Computed values

According to r2SCAN+rVV10, a ferroelectric Pca2_1 Hf0.5Zr0.5O2(001) film sandwiched between O-terminated RuO2(100) electrodes under short-circuit conditions (8 cation planes thick, ordered alloy, rutile RuO2 strained to fit the film, abrupt single-domain model, polarization counted from cubic fluorite, with 1/2 O added and 1/2 H added for each outermost cation at its top interface, polarized toward the top interface, at the interface that the polarization points away from) (remark: not checked against measurements) has a number of contacts from film O to electrode Ru, normalized by interface area of 7.6 per nm², a minimum distance between O in the film and Ru in the electrode of 1.78 angstrom, a mean separation of film O and electrode Ru atoms in contact across the interface of 1.88 angstrom, a number of contacts from film Hf to electrode O, normalized by interface area of 6.3 per nm², a minimum distance between Hf in the film and O in the electrode of 2.16 angstrom and a mean separation of film Hf and electrode O atoms in contact across the interface of 2.38 angstrom.